First-principles data

Crystal	Symmetry	System	Method	Remark	log10 of the iodine solubility (atoms per host atom) at 100 °C	log10 of the iodine solubility (atoms per host atom) at 400 °C	log10 of the iodine solubility (atoms per host atom) at 800 °C
Pd	Fm-3m	I trapped at a vacancy, vacancies in equilibrium, under 1 bar of I2, if no compound forms	DFT (r2SCAN)	not checked against measurements; run without spin, though r2SCAN would give the crystal moments	-12.1	-8.6	-6.9
titanium monosilicide (TiSi)	#62	I at an interstitial site, I on the Si site with the host atom pushed off it, p(HI) = p(H2) = 1 bar, assuming no compound formation	r2SCAN+rVV10 on rescaled r2SCAN geometries	not checked against measurements; the lowest interstitial has a host atom off its site, which may take a high barrier to reach; in the undisturbed crystal it would dissolve less, bind to vacancies much more strongly and perhaps move faster; the small cell strains the interstitial, raising its energy	-115.9	-66.6	-43.7